Simulation summary

an extra Ge atom in amorphous SiBCN with 8% H, charge +4, mean over cells' lowest sites / r²SCAN (remark: this method missed its lab check; the glass is a bond-switching model; the guest binds to a flaw of the glass in some cells; charge or spin leaves the guest in some cells) / distance from Ge to its nearest atom 1.87 Å
SiC (P63mc), Ge on Si's site at the Si core of the basal 90° Shockley partial, 4H polytype, Burgers vector 1/3⟨1-100⟩, line along ⟨11-20⟩, glide plane (0001), core structure: glide set, with the double-period reconstruction, one defect per 12.3 Å of line / r²SCAN / distance from Ge to its nearest atom (in the bulk, charge 0) 1.95 Å / Löwdin charge of Ge (in the bulk, charge 0) 0.89 e / relaxation volume (in the bulk, charge 0) 3.0 Å³